## YAu2SnAl (P4/nmm)
r2SCAN meta-GGA results
theoretical band gap: 0.00 eV

## In5N2P2Sb (R3m)
HSE06 hybrid DFT results
theoretical band gap: 0.00 eV